{"compound": "Sc₂Mo₂BC₂", "space_group": "P1", "method": "DFT-HSE06", "atomic volume [Å³ per atom]": 13}
{"compound": "Y₃AlC₃", "space_group": "Pmma", "system": "Sn(Al) defect, site fraction 1/4", "method": "DFT-r2SCAN", "ΔE_sub [eV]": -0.2}